* gaseous MoO(OH)2I2: ωB97X-D3(BJ) dipole moment 1.99 D
* gaseous LaBr2⁺, singlet, cation of: lanthanum dibromide: ωB97X-D3(BJ) Hirshfeld charge on the La atom 1.28 e, Hirshfeld charge on each Br atom -0.14 e
* bixbyite In2O3 (Ia-3), Cr on In's site, on the In site with 6 O neighbours at a mean 2.19 Å, net spin 1 μB at charge +2 and 2 μB at charge +1: hybrid DFT (HSE06) (remark: the host also self-traps holes; such energies were too low in their lab check) vertical photoionization energy (hole release from charge +2) 1.87 eV
* thermal ALD of RhSi on Si-terminated MnP-type RhSi(011) (axes b < a < c) from Rh(C2H4)2Cp, then SiHCl3, then H2, doses: 10 Pa for 2 s then 100 Pa for 10 s then 100 Pa for 10 s, with 5 s purges: a mean-field microkinetic model on rev-vdW-DF2 (worse than guessing on published processes) (remark: this model missed its lab check; the model has no sink for the precursor's carbon, so any that stays limits growth; some by-products' volatility is assumed; no growth of RhSi, with solid C favoured; that may be false, as this functional puts deposition too far uphill) net Rh growth per cycle (100 °C) 0.00 atoms/nm², net Si growth per cycle (100 °C) 0.00 atoms/nm²